1. free pair of neutral gallium and xenon atoms, lowest electronic state found, classical scattering by the repulsive part of the potential, by centre-of-mass energy: scalar-relativistic ωB97M-V (remark: not checked against measurements) momentum-transfer cross section (at 100 eV) 4.90 Å², momentum-transfer cross section (at 300 eV) 3.01 Å², momentum-transfer cross section (at 1000 eV) 1.67 Å², momentum-transfer cross section (at 3000 eV) 0.873 Å²
2. an isolated pair of neutral Ni and Y atoms, lowest electronic state found, classical scattering by the repulsive part of the potential, by centre-of-mass energy: scalar-relativistic LDA (remark: not checked against measurements) momentum-transfer cross section (at 100 eV) 3.61 Å², momentum-transfer cross section (at 300 eV) 2.34 Å², momentum-transfer cross section (at 1000 eV) 1.35 Å², momentum-transfer cross section (at 3000 eV) 0.711 Å²
3. an isolated pair of neutral Se and W atoms, lowest electronic state found, classical scattering by the repulsive part of the potential, by centre-of-mass energy: scalar-relativistic CCSD(T) (remark: not checked against measurements; less sure, as one determinant describes the pair poorly) momentum-transfer cross section (at 100 eV) 4.79 Å², momentum-transfer cross section (at 300 eV) 3.06 Å², momentum-transfer cross section (at 1000 eV) 1.72 Å²
4. free pair of neutral oxygen and nickel atoms, lowest electronic state found, classical scattering by the repulsive part of the potential, by centre-of-mass energy: scalar-relativistic MP2 (remark: not checked against measurements) momentum-transfer cross section (at 100 eV) 2.04 Å², momentum-transfer cross section (at 300 eV) 1.18 Å², momentum-transfer cross section (at 1000 eV) 0.595 Å², momentum-transfer cross section (at 3000 eV) 0.264 Å²
5. an isolated pair of neutral Se and Ag atoms, lowest electronic state found, classical scattering by the repulsive part of the potential, by centre-of-mass energy: scalar-relativistic r2SCAN (remark: not checked against measurements) momentum-transfer cross section (at 100 eV) 4.50 Å², momentum-transfer cross section (at 300 eV) 2.94 Å², momentum-transfer cross section (at 1000 eV) 1.64 Å², momentum-transfer cross section (at 3000 eV) 0.857 Å²
6. free pair of neutral beryllium and rhodium atoms, lowest electronic state found, classical scattering by the repulsive part of the potential, by centre-of-mass energy: scalar-relativistic r2SCAN (remark: not checked against measurements) momentum-transfer cross section (at 100 eV) 2.13 Å², momentum-transfer cross section (at 300 eV) 1.19 Å², momentum-transfer cross section (at 1000 eV) 0.537 Å², momentum-transfer cross section (at 3000 eV) 0.226 Å²
7. an isolated pair of neutral Te atoms, lowest electronic state found, classical scattering by the repulsive part of the potential, by centre-of-mass energy: scalar-relativistic Hartree-Fock (remark: not checked against measurements) momentum-transfer cross section (at 100 eV) 6.04 Å², momentum-transfer cross section (at 300 eV) 3.83 Å², momentum-transfer cross section (at 1000 eV) 2.17 Å², momentum-transfer cross section (at 3000 eV) 1.15 Å²
8. free pair of neutral hydrogen and silver atoms, lowest electronic state found, classical scattering by the repulsive part of the potential, by centre-of-mass energy: scalar-relativistic CCSD(T) (remark: not checked against measurements) momentum-transfer cross section (at 100 eV) 1.02 Å², momentum-transfer cross section (at 300 eV) 0.512 Å², momentum-transfer cross section (at 1000 eV) 0.188 Å², momentum-transfer cross section (at 3000 eV) 0.0600 Å²
9. an isolated pair of neutral Br and In atoms, lowest electronic state found, classical scattering by the repulsive part of the potential, by centre-of-mass energy: scalar-relativistic CCSD(T) (remark: not checked against measurements) momentum-transfer cross section (at 100 eV) 4.84 Å², momentum-transfer cross section (at 300 eV) 3.08 Å², momentum-transfer cross section (at 1000 eV) 1.73 Å², momentum-transfer cross section (at 3000 eV) 0.902 Å²
10. free pair of neutral iron and xenon atoms, lowest electronic state found, classical scattering by the repulsive part of the potential, by centre-of-mass energy: scalar-relativistic MP2 (remark: not checked against measurements; less sure, as one determinant describes the pair poorly) momentum-transfer cross section (at 100 eV) 4.52 Å², momentum-transfer cross section (at 300 eV) 2.82 Å², momentum-transfer cross section (at 1000 eV) 1.52 Å²
11. free pair of neutral helium and iodine atoms, lowest electronic state found, classical scattering by the repulsive part of the potential, by centre-of-mass energy: scalar-relativistic PBE0 (remark: not checked against measurements) momentum-transfer cross section (at 100 eV) 1.90 Å², momentum-transfer cross section (at 300 eV) 0.957 Å², momentum-transfer cross section (at 1000 eV) 0.378 Å², momentum-transfer cross section (at 3000 eV) 0.141 Å²
12. an isolated pair of neutral Ba and Au atoms, lowest electronic state found, classical scattering by the repulsive part of the potential, by centre-of-mass energy: scalar-relativistic LDA (remark: not checked against measurements) momentum-transfer cross section (at 100 eV) 5.76 Å², momentum-transfer cross section (at 300 eV) 3.86 Å², momentum-transfer cross section (at 1000 eV) 2.29 Å², momentum-transfer cross section (at 3000 eV) 1.29 Å²
13. free pair of neutral barium and lead atoms, lowest electronic state found, classical scattering by the repulsive part of the potential, by centre-of-mass energy: scalar-relativistic LDA (remark: not checked against measurements) momentum-transfer cross section (at 100 eV) 6.43 Å², momentum-transfer cross section (at 300 eV) 4.10 Å², momentum-transfer cross section (at 1000 eV) 2.37 Å², momentum-transfer cross section (at 3000 eV) 1.32 Å²
14. an isolated pair of neutral O and Y atoms, lowest electronic state found, classical scattering by the repulsive part of the potential, by centre-of-mass energy: scalar-relativistic LDA (remark: not checked against measurements) momentum-transfer cross section (at 100 eV) 2.54 Å², momentum-transfer cross section (at 300 eV) 1.59 Å², momentum-transfer cross section (at 1000 eV) 0.775 Å², momentum-transfer cross section (at 3000 eV) 0.345 Å²
15. free pair of neutral boron and palladium atoms, lowest electronic state found, classical scattering by the repulsive part of the potential, by centre-of-mass energy: scalar-relativistic PBE0 (remark: not checked against measurements) momentum-transfer cross section (at 100 eV) 2.27 Å², momentum-transfer cross section (at 300 eV) 1.37 Å², momentum-transfer cross section (at 1000 eV) 0.630 Å², momentum-transfer cross section (at 3000 eV) 0.272 Å²
16. free pair of neutral helium and bromine atoms, lowest electronic state found, classical scattering by the repulsive part of the potential, by centre-of-mass energy: scalar-relativistic PBE0 (remark: not checked against measurements) momentum-transfer cross section (at 100 eV) 1.45 Å², momentum-transfer cross section (at 300 eV) 0.713 Å², momentum-transfer cross section (at 1000 eV) 0.263 Å², momentum-transfer cross section (at 3000 eV) 0.0938 Å²